* m-hafnia, S–Ta complex (S_O–Ta_Hf), charge 0, spin 1/2, on the O site with 3 Hf at a mean 2.08 Å, about C1 symmetry, nucleus: Ta with 6 O at 2.08 to 2.21 Å and 1 S at 2.32 Å, part of the defect and with the most spin: HSE06 (remark: transition-metal guests' couplings missed their lab check; much of the isotropic part may be the PAW potential's error; the PAW potential made test molecules' isotropic parts too large; the orbital term is left out, and may be large; the isotropic part lacks core polarization; in a test radical the isotropic part was over 25% off the all-electron value) isotropic ¹⁸¹Ta hyperfine coupling a -402 MHz
* SiH₃CH₃ on the Si-terminated TiSi₂(111) slab (Strukturbericht C54, initial Ti adatom density 17.6 per nm²), 1.36 nm² cell: optB88-vdW//rev-vdW-DF2 (remark: the same calculation in rev-vdW-DF2 missed its lab check on clean surfaces; the program warned about an electronic state; an adsorbed state may be short-lived; it may split as it lands; it binds differently on the clean surface) change in adsorption energy from the clean surface (positive if weaker) -1.69 eV
* β-Si₃N₄(0001) (6.0 NH₂/nm², 6.0 NH/nm²) after adding 2.7 HCl/nm², one impact of a neutral 50 eV Ar atom, incident along the normal, on a line that passes 1.67 Å from Cl 1.9 Å above the top and 1.51 Å from H 0.5 Å above the top, slab at 0 K, depths below the host's highest atom, negative above it: r2SCAN molecular dynamics (remark: one trajectory, not a mean) distance from the projectile to its nearest atom (at 0.8 fs) 3.69 Å, distance from the projectile to its nearest atom (at 5 fs) 3.13 Å, distance from the projectile to its nearest atom (at 9.2 fs) 2.61 Å, distance from the projectile to its nearest atom (at 13.4 fs) 2.18 Å, distance from the projectile to its nearest atom (at 17.7 fs) 1.95 Å, distance from the projectile to its nearest atom (at 22.2 fs) 2.03 Å
* fully NH-covered TiN(111), with NH on the N sites that continue the bulk lattice, N atom (in C6H18N3Zr; bonded to 2 C and Zr; accepting an H bond from N; one of 3 alike) of the adsorbed product of the step N-H* + Zr(NMe2)4 → N-Zr(NMe2)3* + HNMe2, coverage 1.08 per nm²: RPBE ΔSCF on r2SCAN+rVV10 geometries (remark: its lab check passed, but had no case like this; an idealized termination; the product may have lower forms; the hole is probably overscreened in this small cell) core-level N 1s binding energy (from the Fermi level, calibrated to one measured line) 397.98 eV, core-level N 1s binding-energy shift (relative to the substrate's own line) 0.77 eV
* [TiCl₄(H₂O)₂]− in water, octahedral, doublet: B3LYP-D4/C-PCM with no outer waters shortest bond length from Ti to Cl 2.361 Å, longest bond length from Ti to Cl 2.440 Å, shortest bond length from Ti to water 2.175 Å, longest bond length from Ti to water 2.199 Å
* GaAs (gallium arsenide), Mg–N complex (Mg_Ga–N_As), charge -1, C3v symmetry, atom: the defect's Mg, with 1 N and 3 As as neighbours: r²SCAN on-site force constant (stiffest axis, with all other atoms held) 8.29 eV/Å², on-site force constant (middle axis, with all other atoms held) 5.63 eV/Å², on-site force constant (softest axis, with all other atoms held) 5.61 eV/Å²
* gas-phase oxidative addition Rh(hfac)(CO) + HCl → RhH(hfac)Cl(CO), hfac = 1,1,1,5,5,5-hexafluoropentane-2,4-dionate, hfac: hexafluoroacetylacetonate: transition-state theory with Eckart tunneling on PW6B95-D3(BJ)//ωB97X-D3(BJ) (remark: the same calculation in ωB97M-V missed its lab check on rates; in ωB97M-V at 300 °C it's limited by collisions, so only an upper bound; overstated, as the saddle lies below the reactants; may be far slower at low pressure) log10 of the rate constant in cm³ molecule⁻¹ s⁻¹ (100 °C, high-pressure limit) -9.4, log10 of the rate constant in cm³ molecule⁻¹ s⁻¹ (200 °C, high-pressure limit) -9.4, log10 of the rate constant in cm³ molecule⁻¹ s⁻¹ (300 °C, high-pressure limit) -9.3, log10 of the rate constant in cm³ molecule⁻¹ s⁻¹ (400 °C, high-pressure limit) -9.3
* cassiterite (tin dioxide), Mn at the Sn position (Mn_Sn), charge +1, spin 2, about C2v symmetry, nucleus: Sn with 6 O at 2.06 to 2.09 Å, 3.16 Å from the atom with the most spin, mean of 2 alike: r2SCAN on HSE06 geometries net spin on the atom (in its Voronoi cell) 0.006 electrons